DFT results

| compound | space group | case | theory | result |
|---|---|---|---|---|
| CuPtS$_4$ | C2/c | - | r²SCAN+rVV10 | vibrational Helmholtz free energy at 50 K 43 meV per atom; vibrational Helmholtz free energy at 100 K 39 meV per atom; vibrational Helmholtz free energy at 200 K 23 meV per atom; vibrational Helmholtz free energy at 298 K -3 meV per atom; vibrational Helmholtz free energy at 600 K -122 meV per atom; vibrational Helmholtz free energy at 1000 K -338 meV per atom |
| ordered Hg$_{0.5}$Cd$_{0.5}$S | P3m1 | mobile electrons | HSE06 + spin-orbit coupling | highest power factor normalised by the relaxation time at 300 K 1.3 ×10¹⁰ W/(m K² s); highest power factor normalised by the relaxation time at 600 K 3.6 ×10¹⁰ W/(m K² s); highest power factor normalised by the relaxation time at 900 K 6.6 ×10¹⁰ W/(m K² s) |